With r2SCAN+rVV10, we obtain for a surface O atom (bonded to 2 Ga, and to Hf of the adsorbate; 0.1 Å below the adsorbate-free surface's top heavy atom) beside the adsorbed product of the step Hf(NMe2)4 → Hf(NMe2)3* + NMe2* on bare β-Ga2O3 (010) surface (surface coverage 0.73 nm⁻²) (remark: the surface is metastable, as it has a lower form; the product may have lower forms) a shortest bond length O-Ga of 1.83 Å, a longest bond length O-Ga of 1.98 Å and a bond length O-Hf (to the adsorbate) of 2.11 Å.